## VO (P4/nmm), +0.75% shear strain between [100] and [001]
HSEsol results
calculated energy gap: 0.00 eV

## rhombohedral Pb3Sn2Se2Te3 (R3m)
HSE06 hybrid DFT results
calculated direct band gap: 0.486 eV

## Cs2Ni3Se4 (Fmmm)
r²SCAN50 results
calculated direct band gap: 5.662 eV

## orthorhombic SiO2 (C2221), +1.2% shear strain between [100] and [010]
r2SCAN meta-GGA results
average nearest-neighbor distance: 1.607 Å
smallest first-neighbour distance of oxygen: 1.602 Å
maximum distance from O to its first-shell neighbors: 1.614 Å

## monoclinic Ag2CdGeTe3Se (Cm)
r2SCAN meta-GGA results
D_calc: 5.832 g/cm³
average nearest-neighbor distance: 2.585 Å
cell parameter a: 8.779 Å
b-axis length: 8.893 Å
c lattice constant: 7.628 Å
lattice angle β of the conventional cell: 124.4 degrees

## rhombohedral Li2TaBiO6 (R3), +0.5% biaxial strain in the (0001) plane
DFT (PBEsol) results
calculated energy gap: 1.63 eV

## hexagonal KCuTe (P-6m2)
DFT (PBEsol) results
calculated direct band gap: 0.706 eV

## cubic PdCu4Sb (F-43m), at 8 GPa
HSE06 hybrid DFT results
average volume per atom: 13.3 Å³/atom

## ScHfP2 (P4/mmm)
DFT (PBEsol) results
elastic modulus C13: 39.65 GPa
elastic modulus C33: 313.6 GPa
elastic modulus C44: 56.38 GPa
direction-averaged ω_p: 5.557 eV
unscreened plasma energy in the basal plane: 5.515 eV
Drude ħω_p (c-axis component): 5.641 eV

## triclinic ordered LiSnBr0.5Cl2.5 (P1)
DFT-LDA results
calculated energy gap: 3.01 eV

## cubic Sc2IrGa (Fm-3m)
r2SCAN meta-GGA results
density of states within about 0.2 eV of the Fermi energy: 0.431 states/eV per atom
⟨v_F⟩: 5.235 10⁵ m/s
G_VRH: 52.13 GPa
E_Hill: 137.8 GPa
elastic modulus C11: 176.7 GPa
elastic modulus C12: 104.8 GPa

## monoclinic BaSrMgB2S6 (Cm)
HSE06 hybrid DFT results
calculated direct band gap: 2.682 eV